Simulation summary

r2SCAN on r2SCAN+rVV10 geometries run on bare (-111) surface of monoclinic ZrO2, F atom (in F4W; bonded to W, and to Zr of the surface; F-W 2.18 Å, F-surface Zr 2.10 Å) of the adsorbed product of the step WF5* → WF4* + F* (earlier: WF6 dissociates at its bond to F), at a coverage of 0.75/nm² (remark: the product may have lower forms) finished: atoms-in-molecules (AIM) charge on F in the ground state = -0.75 e, final-state Bader charge of F, including the core-hole charge = -0.01 e, gain in QTAIM electron population of the adsorbate due to the core hole (exaggerates the charge transfer) = 0.31
LAK run on interstitial O in a heterostructure of monoclinic HfO2(001) between Ti3AlC(001) electrodes, in monoclinic HfO2, 4.7 Å from the outermost electrode plane at interface 1, 7.5×10¹³ cm⁻² (remark: one site in one model; the defect moves or rebonds away from this site) finished: electrons donated by the defect to the electrode (Bader) = -0.89, q_B(O), the net Bader charge = -1.40 e
r2SCAN+rVV10 run on shorted MIM capacitor with a wurtzite Al0.67Sc0.33N(0001) dielectric and Mo(110) electrodes, 8 cation planes thick, ordered alloy with zigzag chains of the rarer cation, bcc Mo strained to fit the film, single domain, with Y in place of all the outermost cations at its top interface, polarized away from the top interface, planes counted from the interface that the polarization points away from (remark: not checked against measurements) finished: out-of-plane polar cation–anion displacement in cation layer 7 = 0.55 Å, out-of-plane polar cation–anion displacement in cation layer 8 = 0.59 Å
PBE0-D3(BJ)/SMD//B3LYP-D4 run on aqueous reaction of water with the SiO2 model cluster Si(OSiH3)F2-OSiH3 that breaks the Si–O bond, 2 additional explicit water molecules, pure water, associative mechanism (remark: this method missed its lab check) finished: relative Gibbs energy of the pre-reactive complex (25 °C, separated reactants as zero) = 31.5 kJ mol⁻¹, ΔG_TS1 relative to the sum of the isolated reactants (Si–O bond making, T = 25 °C) = 45.9 kJ mol⁻¹, Gibbs free energy of the first intermediate (adduct) relative to the separated reactants at 25 °C = 26.9 kJ mol⁻¹, Gibbs free energy change from the isolated reactants to the second transition state (hydrogen transfer) at 25 °C = 58.1 kJ mol⁻¹, G_rel of intermediate 2 (adduct, 25 °C, reference: reactants at infinite separation) = 37.5 kJ mol⁻¹, Int3 adduct free energy vs. free reactants (25 °C) = 45.6 kJ mol⁻¹
HSE run on diamond cubic Si, Pt-Li pair (Pt(Si)–Li(i)), charge -1, spin 1, about Cs symmetry, nucleus: Si with 4 Si at 2.35 to 2.36 Å, 3.82 Å from the atom with the most spin, mean of 2 alike (remark: the ground state is unsure; sensitive to the k-mesh) finished: site spin magnetisation (Voronoi-cell integration) = 0.041 electrons, spin-up minus spin-down s occupation in the atom's PAW sphere = 0.003 electrons, p contribution to the site's PAW-sphere spin magnetisation = 0.008 electrons, d-orbital spin population in the atom's PAW sphere = 0.004 electrons
RPBE//rev-vdW-DF2 run on SiI4* dissociation to SiI3* and I* on Mo/Si-terminated t-MoSi2(110) (remark: the barrier may be too low, as DFT didn't follow the whole path) finished: activation barrier relative to the adsorbed reactant = 0.28 eV, apparent activation energy relative to the gas-phase reactant = -1.20 eV
r2SCAN ΔSCF run on amorphous Ga2O3 (a-Ga2O3), Ga atom (with a share of the trapped electrons; neighbours O at 1.89, 1.89 and 2.01 Å; nearest metal Ga at 2.53 Å; 1.37 Å from the defect) at an O vacancy (charge 0; the missing O was bonded to 3 Ga; nearest metals Ga at 1.4 Å, Ga at 1.5 Å, Ga at 2.3 Å, Ga at 3.3 Å and Ga at 3.3 Å) (remark: not checked against measurements; a learned potential made the glass) finished: Ga 2p core-level shift (CLS) from the mean Ga binding energy in the pristine film = -0.17 eV
LC-ωPBE-D3(BJ)/SMD//B3LYP-D4 run on Si–Si oxidation reaction between the HO2⁻ anion and the SiH2(SiH3)–SiH3 molecular cluster model of silicon in water, explicit solvation by 6 extra waters, 1 molar etchant, oxidation in more than one elementary step (remark: this method missed its lab check; the change with temperature is unreliable) finished: log10 of the reaction rate per bond in 1/s from the Eyring equation at 80 °C with 1 M etchant = -1.3
r²SCAN run on amorphous In-Ga-O with In:Ga = 1:2, In atom (bonded to 6 O; to 5 O without the defect; 2.77 Å from the defect) at an O vacancy (charge +2; the missing O was bonded to 2 Ga; nearest metals Ga at 1.9 Å, Ga at 2.7 Å, Ga at 2.8 Å, In at 2.8 Å and Ga at 3.1 Å) (remark: not checked against measurements; a learned potential made the glass; without the cell's charged background, about 0.2 eV higher per unit of positive charge; with the core hole its sign may differ) finished: initial-state ΔBE(In 1s) vs. the In mean in the defect-free film = -0.20 eV, In 1s binding energy shift without final-state effects, relative to the same atom in the absence of the defect = -0.14 eV
rev-vdW-DF2 run on P adlayer on the mixed Al/Ru-terminated RuAl(110) surface, 1.01 nm² of surface per periodic cell (remark: at best metastable in rev-vdW-DF2) finished: Φ at 16.8 adsorbates per nm² = 4.69 eV, mean Bader partial charge summed over each adsorbate, at 16.8 adsorbates per square nanometer = -0.16 e
GGA-PBEsol run on α-cristobalite SiO2(101) with 4.9 single silanols per nm², band of the O-H stretch of OH bonded to Hf (the highest in wavenumber of 3 such; one mode per cell) at the reacting site before the step Hf-O-H* + GaMe3 → Hf-O-GaMe2* + CH4 (earlier: HfCl4 binds at O-H and loses Cl as HCl, then H2O replaces the grafted group's Cl with OH, releasing HCl (three times)), 1.6 nm² cell finished: mean bond length ⟨r⟩ of the stretching bonds = 0.964 Å
r²SCAN run on Ni2Al3 in P-3m1, F in an interstitial position (F(i)), most stable site, F next to 2 Al, host Ni displaced off the lattice sites, F taken from F2 gas (remark: not checked against measurements) finished: dissolution energy neglecting zero-point vibrations = -2.60 eV, zero-point-corrected energy of solution ΔE_sol = -2.58 eV